| Compound | Symmetry | Theory | Result |
|---|---|---|---|
| LuPS4 | P21/c | r²SCAN+rVV10 | main component Vzz of the EFG tensor at Lu -6.66 ×10²¹ V/m²; quadrupole asymmetry parameter for lutetium 0.62; Lu NQCC (absolute value) 562 MHz; Lu NQR frequency ν_NQR (highest line) 116 MHz; main component Vzz of the EFG tensor at P -1.90 ×10²¹ V/m²; quadrupole asymmetry parameter for phosphorus 0.52 |
| Fr4TlBr5 | I4 | r²SCAN+rVV10 | main component Vzz of the EFG tensor at Fr -5.98 ×10²¹ V/m²; quadrupole asymmetry parameter for francium 0.88; main component Vzz of the EFG tensor at Tl -1.94 ×10²¹ V/m²; quadrupole asymmetry parameter for thallium 0.00 |
| Ta3TeI4Br3 | P3m1 | r²SCAN+rVV10 | main component Vzz of the EFG tensor at Br -13.7 ×10²¹ V/m²; quadrupole asymmetry parameter for bromine 0.56; Br NQCC (absolute value) 102 MHz; Br NQR frequency ν_NQR (highest line) 53.7 MHz |
| Sc4NiC2 | Cmcm | DFT (r2SCAN) | main component Vzz of the EFG tensor at Ni -3.94 ×10²¹ V/m²; quadrupole asymmetry parameter for nickel 0.90; Ni NQCC (absolute value) 15.4 MHz; Ni NQR frequency ν_NQR (highest line) 8.69 MHz; main component Vzz of the EFG tensor at C 0.72 ×10²¹ V/m²; quadrupole asymmetry parameter for carbon 0.57 |